First-principles data

1. Ti2SiGe (P-6m2), under biaxial strain of -1% in the (11-20) plane: GGA-PBEsol (remark: doubtful) density of states within about 0.2 eV of the Fermi energy 0.456 states/eV per atom
2. HfZrSi3 (Cc): r²SCAN density of states within about 0.2 eV of the Fermi energy 0.440 states/eV per atom
3. CsTlCl3 (Pm-3m): revPBE density of states within about 0.2 eV of the Fermi energy 0.214 states/eV per atom
4. Sn2Ge5Si (P3m1), shear strain of +2.4% between the [0001] and [11-20] directions: r²SCAN density of states within about 0.2 eV of the Fermi energy 0.075 states/eV per atom, energy difference ΔE with respect to the unstrained lattice 1.616 meV atom⁻¹, shear stress 0.849 GPa